Simulation summary

With HSE06 on HSE06+D3(BJ) geometries, we obtain for an O atom (bonded to 4 Hf at 2.11 to 2.43 Å; 3.1 Å into the amorphous HfO2 from the interface) in a stack of monolayer WS2 capped with amorphous HfO2 (remark: one small model of the interface) a net charge on O from ground-state IAO population analysis of -0.81 e.

With HSE, we obtain for an added O atom (bonded to 1 Si at 1.59 Å and 1 Hf at 2.06 Å with an angle of 98°; 0.6 Å into the amorphous SiO2 from the interface) at interstitial O (charge -2; 0.6 Å into the amorphous SiO2 from the interface) in a stack of orthorhombic HfO2(100) on amorphous SiO2 (remark: one small model of the interface) a net charge on O from ground-state IAO population analysis of -0.89 e.

With HSE, we obtain for an O atom (bonded to 1 C at 1.29 Å and 1 Si at 1.69 Å with an angle of 140°; bonded to the added C; 1.5 Å into the amorphous SiO2 from the interface at the C face (000-1) of 4H-SiC) at interstitial C (charge +2; 1.0 Å into the amorphous SiO2 from the interface at the C face (000-1) of 4H-SiC) in a stack of SiO2/4H-SiC stack with (0001) and (000-1) interfaces (model 3) (remark: one small model of the interface; atoms move off their sites; a lower structure may be missing) a net charge on O from ground-state IAO population analysis of -0.50 e.

Calculations on an O atom (bonded to 1 H at 0.96 Å, 1 Ga at 1.95 Å and 1 Zn at 2.06 Å; bonded to the added H; 1.6 Å into the amorphous InGa3Zn2O8 from the interface) at an O vacancy with added 2 H (charge +2; 0.9 Å into the amorphous InGa3Zn2O8 from the interface) in a stack of a-Al2O3-coated a-InGa3Zn2O8 with HSE (remark: one small model of the interface; includes a wider rearrangement of the stack) yield a net charge on O from ground-state IAO population analysis of -0.86 e.

With HSE, we obtain for an O atom (bonded to 1 Hf at 2.00 Å and 3 La at 2.51 to 2.63 Å; 1.3 Å into the amorphous La2O3 from the interface) in a stack of a-La2O3-coated a-HfO2 (remark: one small model of the interface) a net charge on O from ground-state IAO population analysis of -0.75 e.

With HSE, we obtain for an O atom (bonded to 1 Si at 1.63 Å, 1 Hf at 2.17 Å and 1 Zr at 2.18 Å; 0.1 Å into the amorphous SiO2 from the interface) in a stack of orthorhombic Hf0.5Zr0.5O2(100) on amorphous SiO2 (remark: one small model of the interface; the alloy is an ordered stand-in) a net charge on O from ground-state IAO population analysis of -0.86 e.

Calculations on an O atom (bonded to 1 Si at 1.63 Å, 1 Hf at 2.22 Å and 1 La at 2.63 Å; 0.4 Å into the amorphous SiO2 from the SiO2/HfO2 interface nearest the channel's lower face) in a stack of La-doped HfO2/SiO2 dielectric stack on the (001) surface of silicon with HSE (remark: one small model of the interface) yield a net charge on O from ground-state IAO population analysis of -0.91 e.

Calculations on an O atom (bonded to 2 Si at 1.62 to 1.63 Å with an angle of 132°; 5.6 Å into the amorphous SiO2 from the interface) in a stack of a-SiO2-coated a-InGaZnO4 with HSE (remark: one small model of the interface) yield a net charge on O from ground-state IAO population analysis of -0.91 e.